According to PBE0-D3(BJ)//ωB97X-D3(BJ), gaseous MoF2(OH)⁻ (triplet, anion of: difluoro(hydroxo)molybdenum) (remark: the singlet is spin-contaminated, so the true gap is probably about twice this; a ground state's spin is unsure) has a singlet–triplet splitting ΔE$_{ST}$ (singlet minus triplet, no ZPE) of 0.40 eV.
At the ωB97M-V//ωB97X-D3(BJ) level, gaseous RhF6⁻ (triplet, anion of: rhodium hexafluoride) (remark: the singlet is spin-contaminated, so the true gap is probably about twice this) shows a singlet–triplet splitting ΔE$_{ST}$ (singlet minus triplet, no ZPE) of 0.29 eV.
According to PBE0-D3(BJ)//ωB97X-D3(BJ), gaseous Mo(PF3)2 (name: bis(trifluorophosphine)molybdenum) (remark: a ground state's spin is unsure) has a singlet–triplet splitting ΔE$_{ST}$ (singlet minus triplet, no ZPE) of 0.18 eV.
According to PBE0-D3(BJ)//ωB97X-D3(BJ), gaseous MoH4 (name: molybdenum tetrahydride) (remark: the singlet is spin-contaminated, so the true gap is probably about twice this) has a singlet–triplet splitting ΔE$_{ST}$ (singlet minus triplet, no ZPE) of 0.49 eV.
At the r²SCAN-D4//ωB97X-D3(BJ) level, gaseous ZrH2Cl⁻ (triplet, anion of: chlorodihydridozirconium) (remark: the singlet is spin-contaminated, so the true gap may differ much; a ground state's spin is unsure) shows a singlet–triplet splitting ΔE$_{ST}$ (singlet minus triplet, no ZPE) of 0.08 eV.
At the B2GP-PLYP-D3(BJ)//ωB97X-D3(BJ) level, gaseous RhCl (name: rhodium monochloride) (remark: the singlet is spin-contaminated, so the true gap is probably about twice this) shows a singlet–triplet splitting ΔE$_{ST}$ (singlet minus triplet, no ZPE) of 0.33 eV.
At the r²SCAN-D4//ωB97X-D3(BJ) level, gaseous NiCl2(thf) (name: dichloro(tetrahydrofuran)nickel) (remark: the singlet is spin-contaminated, so the true gap is probably about twice this) shows a singlet–triplet splitting ΔE$_{ST}$ (singlet minus triplet, no ZPE) of 0.60 eV.
At the PBE0-D3(BJ)//ωB97X-D3(BJ) level, gaseous Ti(OEt)2 (name: diethoxotitanium) (remark: the singlet is spin-contaminated, so the true gap is probably about twice this) shows a singlet–triplet splitting ΔE$_{ST}$ (singlet minus triplet, no ZPE) of 0.47 eV.
At the ωB97M-V//ωB97X-D3(BJ) level, gaseous Cu(OH)2⁺ (triplet, cation of: dihydroxocopper) (remark: the singlet is spin-contaminated, so the true gap is probably about twice this) shows a singlet–triplet splitting ΔE$_{ST}$ (singlet minus triplet, no ZPE) of 0.08 eV.
According to B2GP-PLYP-D3(BJ)//ωB97X-D3(BJ), gaseous WCl4(NH2)⁻ (triplet, anion of: amidotetrachlorotungsten) (remark: the singlet is spin-contaminated, so the true gap is probably about twice this) has a singlet–triplet splitting ΔE$_{ST}$ (singlet minus triplet, no ZPE) of 0.34 eV.
At the ωB97M-V//ωB97X-D3(BJ) level, gaseous HfF⁻ (triplet, anion of: hafnium monofluoride) (remark: the singlet is spin-contaminated, so the true gap is probably about twice this; more diffuse functions might bind the anion more; the ion is at best metastable) shows a singlet–triplet splitting ΔE$_{ST}$ (singlet minus triplet, no ZPE) of 0.18 eV.
At the B2GP-PLYP-D3(BJ)//ωB97X-D3(BJ) level, gaseous TaCl(NMe2)⁻ (triplet, anion of: chloro(dimethylamido)tantalum) (remark: the singlet is spin-contaminated, so the true gap is probably about twice this; a ground state's spin is unsure) shows a singlet–triplet splitting ΔE$_{ST}$ (singlet minus triplet, no ZPE) of 0.20 eV.